First-principles data

LaAuSn in P63mc by r²SCAN (remark: may be too low, without LO-TO splitting) -> high-frequency edge of the phonon DOS 168 cm^-1
SrYAuTe3 in P21/m by r2SCAN+rVV10 -> high-frequency edge of the phonon DOS 197 cm^-1, highest zone-center longitudinal optical phonon frequency 195 cm^-1, average phonon frequency 96 cm^-1, Debye temperature from the mean lattice vibrational frequency 185 K, largest gap in the phonon spectrum 0 cm^-1, zero-point energy correction 17.9 meV atom⁻¹
ordered SnTe0.5Se1.5 in Pm by r2SCAN+rVV10 (remark: may be too low, without LO-TO splitting) -> high-frequency edge of the phonon DOS 241 cm^-1
LaRh2O6 in P-31m by r²SCAN (remark: may be too low, without LO-TO splitting) -> high-frequency edge of the phonon DOS 666 cm^-1
Gd2SiO4Te in Pbcm by r²SCAN -> high-frequency edge of the phonon DOS 970 cm^-1, highest zone-center longitudinal optical phonon frequency 955 cm^-1, average phonon frequency 348 cm^-1, Debye temperature from the mean lattice vibrational frequency 667 K, largest gap in the phonon spectrum 236 cm^-1, zero-point energy correction 64.7 meV atom⁻¹
CuC6N2H4SCl in Ima2 by r2SCAN+rVV10 -> high-frequency edge of the phonon DOS 3203 cm^-1
clinopyroxene CaMnSi2O6 by r2SCAN+U -> high-frequency edge of the phonon DOS 1145 cm^-1, highest zone-center longitudinal optical phonon frequency 1122 cm^-1, average phonon frequency 454 cm^-1, Debye temperature from the mean lattice vibrational frequency 870 K, largest gap in the phonon spectrum 154 cm^-1, zero-point energy correction 84.4 meV atom⁻¹
Na5TlF8 in I-4 by r²SCAN -> high-frequency edge of the phonon DOS 429 cm^-1, highest zone-center longitudinal optical phonon frequency 429 cm^-1, average phonon frequency 222 cm^-1, Debye temperature from the mean lattice vibrational frequency 427 K, largest gap in the phonon spectrum 0 cm^-1, zero-point energy correction 41.4 meV atom⁻¹
ordered Ba0.25Sr0.75O in Pm-3m by r²SCAN -> high-frequency edge of the phonon DOS 486 cm^-1, highest zone-center longitudinal optical phonon frequency 461 cm^-1, average phonon frequency 199 cm^-1, Debye temperature from the mean lattice vibrational frequency 382 K, largest gap in the phonon spectrum 50 cm^-1, zero-point energy correction 37.0 meV atom⁻¹
La2O in P4/mmm by r²SCAN -> high-frequency edge of the phonon DOS 313 cm^-1, average phonon frequency 146 cm^-1, Debye temperature from the mean lattice vibrational frequency 281 K, largest gap in the phonon spectrum 98 cm^-1, zero-point energy correction 27.2 meV atom⁻¹, specific heat at constant volume at 298 K 0.241 kJ/(kg K)
AlTe (aluminium monotelluride) in P63/mmc by r2SCAN+rVV10 -> high-frequency edge of the phonon DOS 438 cm^-1, average phonon frequency 185 cm^-1, Debye temperature from the mean lattice vibrational frequency 355 K, largest gap in the phonon spectrum 96 cm^-1, zero-point energy correction 34.4 meV atom⁻¹, specific heat at constant volume at 298 K 0.296 kJ/(kg K)
Cs2K2TeO5 in P42/mnm by r²SCAN -> high-frequency edge of the phonon DOS 713 cm^-1, highest zone-center longitudinal optical phonon frequency 712 cm^-1, average phonon frequency 252 cm^-1, Debye temperature from the mean lattice vibrational frequency 484 K, largest gap in the phonon spectrum 117 cm^-1, zero-point energy correction 46.9 meV atom⁻¹
Sm2(CN2)3 in C2/m by r²SCAN -> high-frequency edge of the phonon DOS 2251 cm^-1, highest zone-center longitudinal optical phonon frequency 2249 cm^-1, average phonon frequency 576 cm^-1, Debye temperature from the mean lattice vibrational frequency 1104 K, largest gap in the phonon spectrum 675 cm^-1, zero-point energy correction 107.1 meV atom⁻¹
AuInSe2 in P42/m by r2SCAN+rVV10 -> high-frequency edge of the phonon DOS 251 cm^-1, highest zone-center longitudinal optical phonon frequency 244 cm^-1, average phonon frequency 123 cm^-1, Debye temperature from the mean lattice vibrational frequency 235 K, largest gap in the phonon spectrum 23 cm^-1, zero-point energy correction 22.8 meV atom⁻¹
Rb4La3CeSe8 in R-3m by r2SCAN+rVV10 -> high-frequency edge of the phonon DOS 193 cm^-1, highest zone-center longitudinal optical phonon frequency 193 cm^-1, average phonon frequency 107 cm^-1, Debye temperature from the mean lattice vibrational frequency 204 K, largest gap in the phonon spectrum 0 cm^-1, zero-point energy correction 19.8 meV atom⁻¹
BaY2GeN4 in Cmcm by r²SCAN -> high-frequency edge of the phonon DOS 809 cm^-1, highest zone-center longitudinal optical phonon frequency 809 cm^-1, average phonon frequency 308 cm^-1, Debye temperature from the mean lattice vibrational frequency 591 K, largest gap in the phonon spectrum 133 cm^-1, zero-point energy correction 57.3 meV atom⁻¹
SrMgO2 in Pnma by r²SCAN -> high-frequency edge of the phonon DOS 687 cm^-1, highest zone-center longitudinal optical phonon frequency 687 cm^-1, average phonon frequency 315 cm^-1, Debye temperature from the mean lattice vibrational frequency 605 K, largest gap in the phonon spectrum 0 cm^-1, zero-point energy correction 58.6 meV atom⁻¹
MgMnInO4 in P4122 by r2SCAN+U -> high-frequency edge of the phonon DOS 673 cm^-1, highest zone-center longitudinal optical phonon frequency 665 cm^-1, average phonon frequency 357 cm^-1, Debye temperature from the mean lattice vibrational frequency 685 K, largest gap in the phonon spectrum 11 cm^-1, zero-point energy correction 66.4 meV atom⁻¹
Na2CuAs in Cmcm by r²SCAN -> high-frequency edge of the phonon DOS 306 cm^-1, highest zone-center longitudinal optical phonon frequency 306 cm^-1, average phonon frequency 144 cm^-1, Debye temperature from the mean lattice vibrational frequency 277 K, largest gap in the phonon spectrum 19 cm^-1, zero-point energy correction 26.8 meV atom⁻¹
Cs2CuMnCl6 in P4/nmm by r2SCAN+U+rVV10 -> high-frequency edge of the phonon DOS 319 cm^-1, highest zone-center longitudinal optical phonon frequency 319 cm^-1, average phonon frequency 133 cm^-1, Debye temperature from the mean lattice vibrational frequency 255 K, largest gap in the phonon spectrum 21 cm^-1, zero-point energy correction 24.7 meV atom⁻¹
La3BiO3 in C2/m by r²SCAN -> high-frequency edge of the phonon DOS 511 cm^-1, highest zone-center longitudinal optical phonon frequency 509 cm^-1, average phonon frequency 197 cm^-1, Debye temperature from the mean lattice vibrational frequency 378 K, largest gap in the phonon spectrum 0 cm^-1, zero-point energy correction 36.7 meV atom⁻¹
SrGa2Si2O8 in C2/c by r²SCAN -> high-frequency edge of the phonon DOS 1101 cm^-1, highest zone-center longitudinal optical phonon frequency 1101 cm^-1, average phonon frequency 446 cm^-1, Debye temperature from the mean lattice vibrational frequency 855 K, largest gap in the phonon spectrum 218 cm^-1, zero-point energy correction 82.9 meV atom⁻¹
CuMg(SeO4)2 in P21/c by r²SCAN -> high-frequency edge of the phonon DOS 976 cm^-1, highest zone-center longitudinal optical phonon frequency 976 cm^-1, average phonon frequency 408 cm^-1, Debye temperature from the mean lattice vibrational frequency 783 K, largest gap in the phonon spectrum 194 cm^-1, zero-point energy correction 75.9 meV atom⁻¹
Al5P3Se3 in Pmm2 by r²SCAN -> high-frequency edge of the phonon DOS 487 cm^-1, highest zone-center longitudinal optical phonon frequency 486 cm^-1, average phonon frequency 264 cm^-1, Debye temperature from the mean lattice vibrational frequency 506 K, largest gap in the phonon spectrum 0 cm^-1, zero-point energy correction 49.1 meV atom⁻¹
Mg2Ta2VO8 in C2/c by r2SCAN+U -> high-frequency edge of the phonon DOS 849 cm^-1, highest zone-center longitudinal optical phonon frequency 847 cm^-1, average phonon frequency 383 cm^-1, Debye temperature from the mean lattice vibrational frequency 735 K, largest gap in the phonon spectrum 0 cm^-1, zero-point energy correction 71.2 meV atom⁻¹
InS (indium(II) sulfide) in R-3m by r2SCAN+rVV10 -> high-frequency edge of the phonon DOS 324 cm^-1, highest zone-center longitudinal optical phonon frequency 316 cm^-1, average phonon frequency 182 cm^-1, Debye temperature from the mean lattice vibrational frequency 350 K, largest gap in the phonon spectrum 88 cm^-1, zero-point energy correction 33.9 meV atom⁻¹
Rb2Ni(SO4)2·6H2O Tutton salt by r2SCAN+U -> high-frequency edge of the phonon DOS 3514 cm^-1, highest zone-center longitudinal optical phonon frequency 3514 cm^-1, average phonon frequency 925 cm^-1, Debye temperature from the mean lattice vibrational frequency 1774 K, largest gap in the phonon spectrum 1627 cm^-1, zero-point energy correction 172.0 meV atom⁻¹
kieserite-type CoSeO4·H2O by r2SCAN+U -> high-frequency edge of the phonon DOS 3405 cm^-1, highest zone-center longitudinal optical phonon frequency 3404 cm^-1, average phonon frequency 688 cm^-1, Debye temperature from the mean lattice vibrational frequency 1319 K, largest gap in the phonon spectrum 1686 cm^-1, zero-point energy correction 127.9 meV atom⁻¹
CaFe2As2 in I4/mmm by r²SCAN -> high-frequency edge of the phonon DOS 286 cm^-1, average phonon frequency 166 cm^-1, Debye temperature from the mean lattice vibrational frequency 318 K, largest gap in the phonon spectrum 0 cm^-1, zero-point energy correction 30.8 meV atom⁻¹, specific heat at constant volume at 298 K 0.389 kJ/(kg K) [observed: Debye temperature = 267 K (single crystal, calorimetric, relaxation calorimetry)]
BiB4O6(OH)3 in P-1 by r2SCAN+rVV10 -> high-frequency edge of the phonon DOS 3493 cm^-1, highest zone-center longitudinal optical phonon frequency 3493 cm^-1, average phonon frequency 798 cm^-1, Debye temperature from the mean lattice vibrational frequency 1531 K, largest gap in the phonon spectrum 1594 cm^-1, zero-point energy correction 148.5 meV atom⁻¹
Ca2MgAsN in P4/mmm by r²SCAN (remark: has imaginary modes; may be too low, without LO-TO splitting) -> high-frequency edge of the phonon DOS 550 cm^-1
Ca3Se2S in Immm by r2SCAN+rVV10 -> high-frequency edge of the phonon DOS 309 cm^-1, highest zone-center longitudinal optical phonon frequency 309 cm^-1, average phonon frequency 170 cm^-1, Debye temperature from the mean lattice vibrational frequency 327 K, largest gap in the phonon spectrum 0 cm^-1, zero-point energy correction 31.7 meV atom⁻¹